Relaxed structures from a DFT study of these cases:
- C on O's site with added H near the interface of amorphous SiO2 on amorphous InGaZnO4
- C on O's site near the interface of amorphous SiO2 on amorphous InGaZnO4

They can include metastable forms and reference structures, such as a clean host or a free molecule. Learned potentials proposed many of the starting structures, and made any amorphous part.

A periodic cell (CGa20In20O149Si35Zn20, charge +2), relaxed in r2SCAN:
245
Lattice="11 0 0 0 11 0 0 0 26.3236" pbc="T T T"
O 6.846 4.599 0.199
Si 8.848 9.767 0.19
O 6.603 1.89 0.385
O 1.787 7.306 0.364
O 4.568 3.785 0.467
Zn 0.706 5.667 0.531
Ga 6.081 0.162 0.631
Zn 8.857 1.893 0.579
O 2.382 2.259 0.685
O 1.995 10.254 0.687
In 5.1 5.822 0.785
O 9.333 0.126 0.878
O 8.93 8.455 1.133
O 5.932 7.7 1.266
Ga 1.374 8.709 1.736
O 9.136 3.234 1.979
Zn 3.04 3.76 1.964
O 1.192 4.505 1.988
O 10.423 6.508 1.962
In 1.967 0.893 2.2
In 7.65 7.444 2.368
O 6.119 10.758 2.403
C 10.848 7.54 2.497
Ga 10.785 3.545 2.731
O 4.331 5.36 2.668
Zn 4.816 9.239 2.673
O 2.905 8.392 2.81
O 6.092 2.877 3.133
O 0.886 10.19 3.118
O 0.468 1.928 3.235
O 3.628 10.856 3.238
Zn 7.961 2.495 3.313
O 3.201 2.456 3.423
Ga 5.669 4.559 3.722
O 7.169 5.738 3.676
Zn 3.8 6.943 3.787
Zn 7.476 10.433 3.836
In 5.064 1.233 3.965
O 8.07 8.646 3.97
O 8.633 0.929 4.227
Ga 2.377 9.834 4.155
O 5.265 8.151 4.333
O 10.352 4.412 4.361
In 10.094 8.104 4.581
In 10.718 0.576 4.654
Zn 0.884 5.402 4.754
O 2.568 6.157 4.991
Ga 2.605 2.242 5.178
Zn 6.934 7.505 5.248
In 8.518 4.892 5.333
O 6.19 10.956 5.252
O 1.841 0.562 5.378
O 4.934 4.684 5.425
O 7.345 3.207 5.556
O 2.795 9.013 5.697
O 10.65 9.746 5.664
O 8.748 6.874 5.812
O 4.325 1.981 5.894
O 1.835 3.725 6.023
O 0.322 6.917 6.047
Zn 5.078 9.377 5.976
In 7.979 1.267 6.356
O 10.175 1.748 6.373
Ga 3.322 4.993 6.363
Ga 2.018 7.55 6.532
Ga 5.734 3.538 6.708
Zn 10.936 3.474 6.701
O 6.289 8.008 7.063
O 9.515 4.743 7.274
In 2.075 10.5 7.262
O 3.16 6.438 7.481
Ga 10.062 6.61 7.462
Zn 10.136 9.766 7.531
O 8.272 10.527 7.459
O 6.195 1.867 7.606
O 4.299 10.205 7.578
Ga 4.545 1.032 7.661
O 6.619 4.94 7.692
O 3.992 3.912 7.87
Ga 7.605 8.904 8.005
O 2.763 1.335 8.119
O 1.608 8.61 8.107
O 9.289 8.107 8.236
Zn 5.674 6.643 8.435
Zn 10.311 1.515 8.492
O 8.531 2.253 8.478
O 0.372 10.938 8.462
Ga 2.465 3.051 8.6
Ga 7.985 4.059 8.639
O 0.6 3.259 8.725
O 0.435 6.132 8.722
Ga 6.835 1.512 9.434
In 2.312 7.01 9.414
O 4.373 7.698 9.542
O 5.039 0.777 9.68
Ga 10.803 4.71 9.676
O 6.903 9.155 9.685
In 4.803 9.673 9.793
O 8.972 4.986 9.913
O 6.662 3.334 9.95
Zn 4.915 4.183 9.95
Zn 0.93 9.72 10.038
O 3.208 3.068 10.32
O 6.264 6.106 10.454
O 3.498 5.598 10.591
O 2.859 10.176 10.756
O 7.664 0.747 10.877
O 10.32 10.463 10.852
In 8.388 9.72 11.033
In 3.183 1.163 11.088
O 1.376 8.056 11.068
Ga 7.934 5.879 11.238
O 0.556 5.015 11.328
O 9.771 2.585 11.423
Ga 4.778 6.79 11.362
Zn 2.385 4.325 11.579
O 8.951 7.346 11.685
Ga 10.6 0.987 11.891
In 7.736 2.662 11.882
O 1.297 1.703 11.998
O 4.777 8.565 12.061
O 5.679 2.541 12.364
In 0.139 6.96 12.355
Zn 10.566 3.896 12.632
O 7.61 4.671 12.595
In 2.701 8.977 12.756
O 7.597 9.522 12.938
O 3.59 1.141 13.15
O 4.565 5.77 13.096
O 9.91 0.109 13.422
O 2.187 6.912 13.382
O 2.455 4.221 13.502
Si 5.107 1.581 13.581
Zn 8.509 7.907 13.597
Ga 5.749 9.238 13.578
O 5.926 0.177 13.672
O 10.234 5.553 13.651
O 10.41 8.444 13.682
O 1.36 10.227 13.733
Zn 7.898 0.226 13.91
In 5.96 4.274 13.922
Si 3.114 5.682 13.927
O 8.204 2.144 14.046
In 1.897 2.104 14.063
Si 10.832 9.938 14.139
O 10.841 2.726 14.152
O 6.594 7.759 14.409
O 4.044 9.228 14.525
O 5.104 2.592 14.812
Si 9.459 2.598 15.005
Si 9.752 5.51 15.197
O 8.635 6.701 15.4
O 3.413 5.711 15.513
O 9.091 4.082 15.552
O 6.359 5.319 15.58
Si 6.978 6.764 15.645
O 10.369 10.068 15.701
O 2.016 2.043 16.05
O 0.027 5.763 16.14
Si 4.014 9.714 16.093
O 9.71 1.587 16.239
O 5.353 10.61 16.229
O 7.878 10.802 16.393
O 2.707 10.546 16.521
Si 9.49 0.036 16.645
Si 3.571 5.16 17.038
O 4.354 3.771 17.08
O 6.637 7.451 17.062
O 4.199 8.501 17.13
Si 6.484 0.207 17.189
Si 2.421 1.014 17.196
O 6.291 1.804 17.32
O 2.067 4.999 17.647
Si 0.541 5.531 17.642
Si 4.954 2.538 17.904
Si 5.246 7.537 17.897
O 3.771 1.436 18.017
O 4.442 6.146 17.992
O 9.874 10.746 18.175
O 1.239 0.901 18.308
O 10.549 4.505 18.429
O 0.482 6.98 18.369
O 6.415 10.555 18.668
Si 10.856 0.666 19.089
O 9.983 2.026 19.31
O 5.722 8.112 19.349
O 5.435 3.071 19.371
O 2.542 8.123 19.634
Si 10.321 3.544 19.704
Si 1.129 7.338 19.79
Si 5.841 9.657 19.877
O 3.17 3.912 20.33
O 4.317 9.977 20.359
O 0.146 10.947 20.505
O 0.679 3.418 20.553
Si 4.752 3.827 20.6
O 1.408 5.955 20.583
O 0.142 8.294 20.649
O 9.189 4.176 20.724
O 5.243 5.367 20.784
Si 3.292 8.846 20.883
Si 1.81 4.451 20.976
O 6.752 9.921 21.183
Si 0.55 9.676 21.409
O 2.141 9.6 21.743
O 4.007 7.651 21.75
O 5.041 3.028 21.985
Si 4.964 6.379 22.008
Si 8.862 3.969 22.282
O 6.436 6.898 22.418
O 7.626 2.975 22.492
O 1.922 4.421 22.582
Si 6.711 10.385 22.748
O 10.79 9.768 22.828
O 6.082 0.868 22.993
Si 6.166 2.467 22.987
O 8.858 7.989 22.96
O 10.194 3.499 23.085
O 8.461 5.36 23.141
O 4.317 5.47 23.225
O 8.274 10.539 23.194
Si 7.766 6.871 23.272
Si 9.393 9.435 23.529
O 5.914 9.307 23.621
Si 2.89 4.894 23.748
O 5.905 3.085 24.488
O 2.18 6.194 24.462
Si 10.461 3.387 24.673
O 2.935 3.583 24.735
O 2.772 0.775 24.933
O 7.432 6.884 24.893
O 2.738 8.986 24.852
O 0.646 2.38 25.027
O 9.626 9.378 25.131
O 9.01 2.99 25.316
Si 2.232 2.259 25.399
O 10.607 4.91 25.396
Si 2.719 7.434 25.359
In 8.495 5.121 25.459
In 5.913 8.488 25.456
O 4.298 7.084 25.647
Si 3.002 10.359 25.718
Si 5.936 3.249 26.099
O 7.245 10 26.118
O 4.571 10.274 26.249

A periodic cell (CGa20In20O149Si35Zn20, charge +2), relaxed in r2SCAN:
245
Lattice="11 0 0 0 11 0 0 0 26.3236" pbc="T T T"
O 6.817 4.673 0.037
O 7.477 10.014 0.018
O 4.64 10.374 0.029
O 1.458 7.563 0.243
O 6.652 1.976 0.347
O 9.603 0.639 0.359
O 4.587 3.808 0.528
Zn 8.737 2.257 0.622
Ga 6.201 0.244 0.653
Zn 0.407 5.849 0.685
O 1.922 10.416 0.651
O 2.176 2.514 0.76
In 5.242 5.864 0.879
O 9.464 6.239 1.036
O 9.786 9.173 1.136
O 6.276 7.73 1.247
Ga 0.686 9.049 1.302
In 8.312 7.7 1.801
Zn 3.037 3.821 2.021
In 1.91 0.978 2.179
O 9.003 3.255 2.235
O 1 4.791 2.316
O 6.251 10.833 2.426
O 4.328 5.314 2.701
Zn 5.18 9.219 2.721
Ga 10.665 3.566 2.896
C 0.88 7.881 2.894
O 2.062 7.62 3.139
O 0.86 10.298 3.114
O 3.635 10.539 3.131
O 6.017 2.735 3.166
O 0.445 1.97 3.314
O 3.172 2.314 3.422
Zn 7.88 2.416 3.545
O 8.225 8.502 3.681
Ga 5.644 4.414 3.779
In 5.042 1.044 3.939
O 7.065 5.567 3.962
Zn 3.855 6.777 3.971
Zn 7.542 10.263 3.969
O 5.223 8.032 4.214
O 8.627 0.794 4.328
Ga 2.293 9.976 4.267
Zn 0.879 5.526 4.377
O 10.362 4.335 4.608
In 10.194 7.977 4.598
In 10.703 0.539 4.682
Zn 6.972 7.342 4.966
O 2.588 5.934 5.069
Ga 2.666 2.159 5.235
O 6.08 10.671 5.166
O 1.885 0.471 5.412
O 4.844 4.429 5.445
In 8.424 4.871 5.458
O 7.385 3.038 5.572
O 2.841 8.866 5.581
O 10.772 9.667 5.643
O 8.79 6.901 5.791
O 4.363 1.778 5.895
O 0.382 6.798 6.048
Zn 5.04 9.205 5.995
O 1.922 3.499 6.266
O 10.262 1.689 6.416
Ga 3.322 4.839 6.447
In 8.101 1.222 6.481
Zn 10.922 3.504 6.533
Ga 2.083 7.41 6.5
Ga 5.753 3.379 6.719
O 6.297 7.858 6.917
O 9.508 4.701 7.319
O 8.305 10.33 7.262
In 2.091 10.372 7.321
O 3.324 6.367 7.484
Ga 10.124 6.543 7.461
Zn 10.163 9.652 7.503
O 6.22 1.705 7.616
O 6.668 4.83 7.593
O 4.278 10.069 7.608
Ga 4.554 0.892 7.69
O 4.066 3.774 7.928
Ga 7.608 8.745 7.897
O 1.631 8.468 8.03
O 2.77 1.213 8.145
Zn 5.53 6.571 8.29
O 9.309 8.01 8.252
Zn 10.418 1.496 8.508
O 8.563 2.166 8.491
Ga 2.434 2.949 8.537
O 0.371 10.818 8.479
Ga 8.001 3.994 8.639
O 0.495 6.022 8.704
O 0.579 3.166 8.761
In 2.313 6.956 9.417
Ga 6.814 1.446 9.462
O 4.364 7.651 9.542
O 6.921 9.135 9.571
O 5.025 0.703 9.699
Ga 10.805 4.631 9.675
In 4.826 9.602 9.847
O 6.657 3.277 9.916
Zn 4.885 4.105 9.917
O 8.975 4.922 9.921
Zn 0.906 9.706 10.113
O 3.16 3.01 10.289
O 6.257 6.048 10.394
O 3.493 5.542 10.575
O 2.847 10.124 10.778
O 7.651 0.691 10.894
O 10.288 10.445 10.867
O 1.351 8.016 11.04
In 8.375 9.645 10.98
In 3.165 1.12 11.076
Ga 7.918 5.853 11.199
O 0.543 4.987 11.328
Ga 4.79 6.731 11.328
O 9.756 2.558 11.417
Zn 2.366 4.273 11.548
O 8.929 7.329 11.649
Ga 10.571 0.964 11.908
In 7.724 2.642 11.869
O 1.28 1.651 11.992
O 4.796 8.53 12.033
O 5.667 2.518 12.328
In 0.13 6.934 12.345
Zn 10.529 3.89 12.62
O 7.598 4.655 12.571
In 2.71 8.95 12.761
O 7.591 9.495 12.896
O 3.589 1.124 13.134
O 4.572 5.755 13.074
O 9.91 0.086 13.446
O 2.188 6.896 13.353
O 2.459 4.206 13.473
O 5.929 0.159 13.649
Si 5.109 1.563 13.556
O 10.203 5.546 13.636
Zn 8.497 7.882 13.575
Ga 5.758 9.22 13.555
O 10.392 8.416 13.673
O 1.352 10.178 13.737
Zn 7.9 0.204 13.864
In 5.965 4.262 13.914
Si 3.118 5.664 13.898
In 1.892 2.103 14.028
O 8.2 2.126 14.023
O 10.834 2.72 14.127
Si 10.825 9.903 14.151
O 6.6 7.746 14.394
O 4.06 9.233 14.509
O 5.132 2.571 14.789
Si 9.453 2.585 14.982
Si 9.739 5.496 15.19
O 8.63 6.689 15.407
O 9.076 4.066 15.533
O 3.411 5.708 15.483
O 6.352 5.314 15.569
Si 6.974 6.757 15.64
O 10.362 10.034 15.715
O 2.085 2.096 15.999
O 0.025 5.737 16.116
Si 4.024 9.735 16.077
O 9.725 1.574 16.207
O 5.362 10.627 16.233
O 7.881 10.807 16.401
O 2.72 10.583 16.485
Si 9.492 0.033 16.641
O 4.37 3.781 17.042
Si 3.569 5.16 17.011
O 6.622 7.456 17.047
O 4.189 8.515 17.11
Si 6.493 0.222 17.199
Si 2.447 1.06 17.151
O 6.301 1.819 17.345
O 2.067 4.988 17.617
Si 0.553 5.551 17.621
Si 4.96 2.568 17.903
Si 5.229 7.546 17.879
O 3.779 1.461 18.008
O 4.428 6.154 17.968
O 1.23 0.985 18.216
O 9.881 10.801 18.178
O 0.538 7.031 18.285
O 10.552 4.585 18.463
O 6.44 10.564 18.678
Si 10.874 0.763 19.038
O 10.004 2.113 19.284
O 5.707 8.121 19.33
O 5.399 3.145 19.364
O 2.577 8.135 19.606
Si 10.315 3.622 19.739
Si 1.132 7.405 19.724
Si 5.837 9.66 19.867
O 3.144 4.06 20.314
O 4.314 10.011 20.32
O 0.236 0.075 20.447
O 0.143 8.422 20.505
O 0.665 3.507 20.608
Si 4.721 3.914 20.59
O 1.327 6.046 20.576
O 9.151 4.219 20.734
O 5.268 5.431 20.815
Si 3.305 8.872 20.857
Si 1.788 4.566 21.001
O 6.709 9.872 21.21
Si 0.581 9.767 21.306
O 2.151 9.631 21.703
O 4.022 7.705 21.754
O 4.967 3.089 21.964
Si 4.994 6.447 22.037
Si 8.831 4.052 22.307
O 7.557 3.097 22.521
O 6.445 7.008 22.451
O 1.961 4.589 22.603
O 10.783 9.872 22.693
Si 6.688 10.447 22.735
O 6.052 0.928 22.878
O 8.861 8.074 22.872
Si 6.102 2.528 22.953
O 10.166 3.534 23.063
O 8.495 5.463 23.134
O 8.261 10.635 23.128
O 4.378 5.563 23.287
Si 7.8 6.943 23.27
Si 9.395 9.526 23.378
O 5.931 9.456 23.747
Si 2.911 5.056 23.791
O 5.762 3.037 24.469
O 2.284 6.405 24.461
Si 10.521 3.524 24.642
O 2.911 3.774 24.813
O 0.668 2.426 24.924
O 7.494 7.041 24.893
O 2.814 9.147 24.913
O 9.692 9.489 24.97
O 2.908 0.985 25.097
O 10.86 5.002 25.29
Si 2.203 2.443 25.445
O 9.063 3.275 25.359
Si 2.668 7.602 25.459
In 5.981 8.535 25.52
In 8.668 5.366 25.657
Si 3.078 10.511 25.775
Si 5.909 3.315 26.047
O 4.197 7.278 26.018
Si 9.14 10.188 26.312

A periodic cell (CGa20In20O149Si35Zn20, charge +2), relaxed in r2SCAN:
245
Lattice="11 0 0 0 11 0 0 0 26.3236" pbc="T T T"
O 6.875 4.515 0.04
O 7.508 9.857 0.119
Si 9.142 9.989 0.141
O 6.809 1.806 0.337
O 1.68 7.432 0.305
O 4.673 3.538 0.445
O 9.671 0.396 0.572
Zn 8.875 2.087 0.609
In 5.074 5.617 0.624
Ga 6.239 0.121 0.703
Zn 0.364 5.909 0.698
O 2.15 2.653 0.844
O 2.15 10.472 0.752
O 9.403 6.21 1.132
O 6.19 7.35 1.138
O 9.566 9.009 1.548
Ga 1.484 8.871 1.572
O 8.957 3.262 2.147
In 1.926 1.087 2.241
Zn 2.734 3.997 2.226
C 10.59 8.59 2.18
In 7.84 6.91 2.263
O 0.893 4.903 2.369
O 6.073 10.755 2.469
O 4.217 5.336 2.569
O 2.811 8.459 2.807
Zn 4.734 9.339 2.818
Ga 10.567 3.628 2.89
O 5.968 2.799 3.106
O 0.804 10.361 3.112
O 0.371 2.045 3.276
O 3.538 10.938 3.291
Zn 7.828 2.446 3.465
O 3.072 2.564 3.523
Ga 5.502 4.47 3.675
Zn 3.711 6.938 3.709
O 7.954 8.44 3.683
O 7.012 5.605 3.788
Zn 7.415 10.26 3.87
In 5.045 1.19 4.034
O 8.543 0.798 4.222
Ga 2.254 9.922 4.181
O 5.137 8.126 4.327
Zn 0.771 5.566 4.43
In 9.975 8.145 4.46
In 10.639 0.612 4.647
O 10.232 4.407 4.579
O 2.509 6.085 4.914
Zn 6.839 7.455 5.109
Ga 2.568 2.213 5.273
O 6.132 10.826 5.267
O 1.76 0.55 5.417
O 4.827 4.584 5.39
O 7.265 3.076 5.509
In 8.294 4.884 5.486
O 10.528 9.746 5.596
O 8.691 6.903 5.724
O 2.726 9.014 5.66
O 4.295 1.905 5.933
O 0.254 6.969 5.88
Zn 4.992 9.3 6.02
O 1.85 3.625 6.255
Ga 3.254 4.983 6.329
In 7.942 1.208 6.384
O 10.108 1.763 6.356
Zn 10.84 3.54 6.54
Ga 1.945 7.535 6.461
Ga 5.636 3.455 6.7
O 6.265 7.948 7.005
O 9.454 4.768 7.291
In 2.038 10.468 7.295
O 3.108 6.446 7.409
Ga 10.042 6.617 7.363
O 6.65 4.892 7.542
Zn 10.11 9.738 7.496
O 8.241 10.478 7.455
O 6.154 1.802 7.617
O 4.235 10.144 7.619
Ga 4.512 0.963 7.733
O 4.009 3.912 7.87
O 1.509 8.568 8.039
Ga 7.569 8.852 7.968
O 2.725 1.305 8.134
O 9.26 8.071 8.19
Zn 5.664 6.627 8.409
Zn 10.311 1.555 8.458
O 8.489 2.236 8.473
Ga 2.375 3.058 8.465
O 0.314 10.919 8.451
Ga 7.94 4.04 8.635
O 0.421 6.103 8.61
O 0.513 3.238 8.705
Ga 6.803 1.509 9.439
In 2.268 7.001 9.362
O 4.327 7.679 9.501
Ga 10.754 4.719 9.609
O 5.001 0.749 9.701
O 6.876 9.13 9.653
In 4.779 9.638 9.847
O 6.594 3.343 9.909
Zn 4.812 4.128 9.885
O 8.928 4.97 9.902
Zn 0.869 9.717 10.05
O 3.099 3.061 10.233
O 6.248 6.125 10.385
O 3.456 5.581 10.548
O 2.807 10.164 10.742
O 7.622 0.743 10.878
O 10.277 10.461 10.866
In 3.101 1.168 11.031
O 1.336 8.037 11.021
In 8.347 9.717 11.012
Ga 7.901 5.886 11.209
O 0.502 5.031 11.271
Ga 4.745 6.763 11.312
O 9.732 2.579 11.425
Zn 2.32 4.31 11.521
O 8.923 7.349 11.664
Ga 10.556 0.986 11.904
In 7.71 2.667 11.881
O 1.252 1.703 11.991
O 4.761 8.56 12.018
O 5.659 2.541 12.334
In 0.11 6.958 12.331
Zn 10.551 3.899 12.606
O 7.567 4.683 12.566
In 2.684 8.976 12.739
O 7.576 9.53 12.928
O 4.543 5.768 13.046
O 3.562 1.137 13.088
O 9.887 0.105 13.44
O 2.422 4.224 13.448
O 2.171 6.918 13.35
Si 5.074 1.574 13.539
O 10.24 5.548 13.647
Zn 8.492 7.907 13.577
Ga 5.739 9.231 13.553
O 5.899 0.178 13.667
O 10.392 8.441 13.669
O 1.344 10.22 13.71
Zn 7.872 0.228 13.931
In 5.922 4.271 13.898
Si 3.094 5.677 13.882
In 1.889 2.107 14.046
O 8.188 2.15 14.047
O 10.83 2.726 14.131
Si 10.821 9.931 14.136
O 6.579 7.733 14.363
O 4.049 9.227 14.504
O 5.048 2.588 14.769
Si 9.455 2.599 14.997
Si 9.754 5.513 15.195
O 8.626 6.697 15.376
O 3.418 5.686 15.465
O 9.097 4.083 15.55
O 6.354 5.304 15.552
Si 6.968 6.752 15.611
O 10.396 10.06 15.708
O 2.018 2.041 16.033
Si 4.03 9.697 16.081
O 9.721 1.585 16.226
O 0.013 5.782 16.155
O 5.396 10.544 16.261
O 7.906 10.788 16.394
O 2.739 10.558 16.489
Si 9.516 0.035 16.647
O 4.377 3.756 17.032
Si 3.585 5.139 16.996
O 6.62 7.454 17.018
O 4.166 8.465 17.103
Si 6.518 0.177 17.211
Si 2.445 1.017 17.178
O 6.304 1.774 17.306
O 2.083 4.973 17.602
Si 0.568 5.533 17.643
Si 4.979 2.54 17.882
Si 5.236 7.523 17.868
O 3.791 1.442 18.002
O 4.451 6.122 17.958
O 9.9 10.757 18.179
O 1.278 0.876 18.299
O 0.562 6.983 18.372
O 10.592 4.516 18.454
O 6.5 10.546 18.706
Si 10.899 0.661 19.093
O 10.058 2.032 19.319
O 5.472 3.113 19.326
O 5.731 8.098 19.312
O 2.616 8.146 19.638
Si 10.377 3.551 19.732
Si 1.212 7.343 19.792
Si 5.915 9.616 19.893
O 3.224 3.897 20.352
O 4.403 9.995 20.374
O 0.186 10.938 20.51
O 0.735 3.444 20.587
Si 4.813 3.84 20.589
O 1.506 5.967 20.585
O 9.229 4.149 20.737
O 0.22 8.292 20.655
O 5.281 5.385 20.801
Si 3.365 8.87 20.887
Si 1.879 4.464 21.007
O 6.826 9.751 21.228
Si 0.618 9.676 21.413
O 2.211 9.625 21.743
O 4.094 7.689 21.756
O 5.15 3.012 21.94
Si 5.048 6.413 22.022
Si 8.928 3.94 22.307
O 6.524 6.93 22.411
O 7.731 2.89 22.509
O 2.018 4.474 22.615
O 6.162 0.782 22.845
O 10.869 9.748 22.846
Si 6.789 10.293 22.773
Si 6.252 2.381 22.922
O 8.978 7.917 22.963
O 10.281 3.503 23.082
O 8.507 5.32 23.112
O 4.401 5.545 23.27
Si 7.856 6.806 23.267
O 8.345 10.448 23.277
Si 9.489 9.348 23.537
Si 2.913 5.105 23.767
O 6.004 9.315 23.772
O 2.229 6.508 24.28
O 5.918 2.875 24.439
Si 10.614 3.512 24.664
O 0.8 2.46 24.947
O 2.932 3.942 24.924
O 7.525 6.878 24.875
O 2.8 9.196 24.95
O 3.041 1.083 25.22
O 9.751 9.247 25.171
O 10.863 5.018 25.318
O 9.188 3.173 25.397
Si 2.718 7.603 25.353
Si 2.311 2.547 25.542
In 6.081 8.375 25.551
In 8.689 5.275 25.727
O 4.245 7.173 25.776
Si 3.19 10.554 25.797
Si 6.042 3.126 26.023
O 4.748 10.293 26.288

A periodic cell (CGa20In20O149Si35Zn20, charge +2), relaxed in r2SCAN:
245
Lattice="11 0 0 0 11 0 0 0 26.3236" pbc="T T T"
O 6.909 4.526 0.043
O 7.616 9.903 0.245
O 1.789 7.297 0.256
Si 9.28 10.062 0.268
O 9.781 0.54 0.446
O 6.8 1.835 0.362
O 4.686 3.605 0.477
Zn 8.866 2.142 0.584
Ga 6.282 0.131 0.719
In 5.169 5.672 0.665
Zn 0.4 5.819 0.692
O 2.174 2.625 0.779
O 2.187 10.4 0.751
O 9.467 6.236 1.102
O 6.27 7.407 1.163
Ga 1.594 8.681 1.458
O 9.763 9.27 1.689
O 8.977 3.284 2.147
Zn 2.844 3.972 2.135
In 1.905 1.077 2.156
In 7.966 7.012 2.248
O 0.949 4.839 2.347
C 10.909 9.008 2.411
O 6.016 10.796 2.488
O 4.259 5.368 2.58
O 2.851 8.449 2.801
Zn 4.713 9.357 2.821
Ga 10.61 3.589 2.873
O 5.961 2.826 3.119
O 0.524 10.24 3.086
O 0.358 1.96 3.233
O 3.423 10.932 3.255
Zn 7.816 2.469 3.438
O 3.065 2.543 3.46
Ga 5.546 4.51 3.692
Zn 3.749 6.941 3.749
O 8.006 8.483 3.708
O 7.054 5.65 3.768
Zn 7.39 10.276 3.869
In 4.984 1.206 3.994
Ga 2.159 9.886 4.126
O 8.499 0.833 4.229
O 5.155 8.16 4.339
Zn 0.796 5.548 4.422
In 10.047 8.134 4.478
O 10.267 4.38 4.556
In 10.562 0.63 4.69
O 2.513 6.109 4.917
Zn 6.87 7.469 5.1
Ga 2.518 2.205 5.207
O 1.694 0.531 5.322
O 6.099 10.864 5.251
O 4.821 4.603 5.394
In 8.348 4.896 5.43
O 7.254 3.131 5.527
O 2.641 9.012 5.622
O 10.544 9.757 5.639
O 8.707 6.913 5.73
O 4.231 1.889 5.888
O 0.255 6.926 5.929
Zn 5.006 9.317 6.014
O 1.81 3.637 6.156
Ga 3.224 4.969 6.321
In 7.887 1.234 6.385
O 10.066 1.791 6.373
Ga 1.932 7.528 6.48
Zn 10.838 3.555 6.568
Ga 5.634 3.502 6.709
O 6.258 7.953 6.997
In 1.981 10.466 7.242
O 9.423 4.772 7.293
O 3.083 6.424 7.42
Ga 10.023 6.619 7.388
O 8.204 10.488 7.435
Zn 10.071 9.747 7.518
O 6.104 1.832 7.597
O 6.599 4.918 7.604
O 4.197 10.145 7.58
Ga 4.468 0.97 7.676
O 3.96 3.894 7.855
Ga 7.547 8.859 7.968
O 2.679 1.3 8.072
O 1.521 8.575 8.062
O 9.235 8.079 8.209
Zn 5.664 6.624 8.417
Zn 10.27 1.553 8.466
O 8.447 2.237 8.472
Ga 2.362 3.034 8.495
O 0.29 10.927 8.451
Ga 7.92 4.049 8.641
O 0.395 6.114 8.647
O 0.503 3.244 8.691
Ga 6.757 1.516 9.434
In 2.266 6.99 9.374
O 4.326 7.668 9.502
Ga 10.749 4.714 9.63
O 4.966 0.749 9.666
O 6.855 9.143 9.652
In 4.753 9.638 9.816
O 6.57 3.343 9.92
Zn 4.8 4.13 9.884
O 8.922 4.947 9.919
Zn 0.872 9.704 10.041
O 3.092 3.039 10.245
O 6.263 6.141 10.411
O 3.467 5.567 10.558
O 2.806 10.157 10.748
O 7.597 0.742 10.861
O 10.278 10.448 10.872
O 1.344 8.027 11.036
In 8.336 9.727 11.006
In 3.113 1.154 11.066
Ga 7.907 5.875 11.229
O 0.509 5.009 11.287
Ga 4.755 6.759 11.326
O 9.737 2.554 11.435
Zn 2.329 4.301 11.54
O 8.939 7.331 11.678
Ga 10.571 0.965 11.92
In 7.713 2.647 11.884
O 1.263 1.692 12.013
O 4.759 8.553 12.03
O 5.663 2.519 12.347
In 0.117 6.945 12.344
Zn 10.55 3.879 12.619
O 7.579 4.659 12.577
In 2.693 8.959 12.753
O 7.582 9.527 12.924
O 3.572 1.122 13.119
O 4.556 5.758 13.058
O 2.182 6.902 13.363
O 9.898 0.087 13.456
O 2.441 4.211 13.467
Si 5.086 1.563 13.562
Zn 8.504 7.907 13.579
Ga 5.747 9.221 13.56
O 5.912 0.167 13.691
O 10.255 5.531 13.658
O 10.404 8.426 13.688
O 1.356 10.205 13.72
In 5.938 4.262 13.912
Si 3.111 5.666 13.899
Zn 7.886 0.215 13.953
In 1.899 2.101 14.072
O 8.201 2.138 14.063
O 10.84 2.712 14.145
Si 10.835 9.916 14.153
O 6.599 7.728 14.37
O 4.066 9.211 14.524
O 5.064 2.583 14.786
Si 9.466 2.588 15.016
Si 9.773 5.505 15.209
O 8.643 6.688 15.386
O 3.442 5.68 15.48
O 9.118 4.075 15.568
O 6.369 5.302 15.563
Si 6.987 6.748 15.62
O 10.42 10.052 15.726
O 2.03 2.032 16.059
Si 4.053 9.686 16.1
O 9.736 1.574 16.244
O 0.033 5.789 16.162
O 5.422 10.527 16.278
O 7.932 10.771 16.416
O 2.763 10.551 16.503
Si 9.542 0.024 16.67
Si 3.612 5.141 17.015
O 6.644 7.456 17.026
O 4.394 3.752 17.053
O 4.189 8.461 17.131
Si 6.541 0.166 17.227
Si 2.469 1.006 17.2
O 6.328 1.765 17.302
O 2.107 4.994 17.617
Si 0.587 5.541 17.652
Si 5.007 2.531 17.888
Si 5.269 7.523 17.888
O 3.82 1.433 18.014
O 4.487 6.118 17.976
O 9.932 10.743 18.2
O 1.311 0.857 18.328
O 10.616 4.505 18.443
O 0.566 6.986 18.395
O 6.521 10.551 18.729
Si 10.93 0.645 19.12
O 10.086 2.018 19.331
O 5.519 3.093 19.331
O 5.775 8.098 19.33
Si 10.409 3.542 19.724
O 2.633 8.138 19.658
Si 1.222 7.345 19.814
Si 5.952 9.616 19.921
O 3.275 3.942 20.303
O 4.438 9.976 20.406
O 0.216 10.929 20.542
O 0.781 3.434 20.558
Si 4.856 3.839 20.582
O 1.51 5.965 20.599
O 9.259 4.151 20.719
O 0.242 8.292 20.692
O 5.369 5.37 20.799
Si 3.395 8.849 20.907
Si 1.92 4.46 20.977
O 6.873 9.771 21.25
Si 0.649 9.672 21.457
O 4.128 7.655 21.76
O 2.247 9.605 21.772
O 5.142 2.999 21.94
Si 5.114 6.399 22.016
Si 8.948 3.971 22.289
O 6.575 6.959 22.408
O 7.72 2.962 22.514
O 2.086 4.43 22.58
Si 6.862 10.323 22.795
O 6.218 0.806 22.862
Si 6.26 2.407 22.935
O 10.927 9.758 22.903
O 10.301 3.505 23.049
O 9.02 7.968 23.024
O 8.573 5.367 23.087
O 4.486 5.498 23.251
Si 7.905 6.841 23.271
O 8.412 10.492 23.307
Si 9.546 9.39 23.622
Si 2.997 5.041 23.729
O 6.088 9.343 23.804
O 2.328 6.453 24.236
O 5.909 2.889 24.455
Si 10.631 3.507 24.629
O 0.808 2.437 24.893
O 2.995 3.86 24.864
O 7.555 6.875 24.878
O 2.85 9.146 24.948
O 3.043 1.023 25.192
O 10.914 5.001 25.293
Si 2.826 7.542 25.302
O 9.797 9.283 25.253
O 9.192 3.209 25.356
Si 2.319 2.497 25.477
In 6.195 8.418 25.585
In 8.727 5.292 25.715
O 4.354 7.168 25.746
Si 3.231 10.51 25.792
Si 6.04 3.156 26.038
O 4.794 10.287 26.288
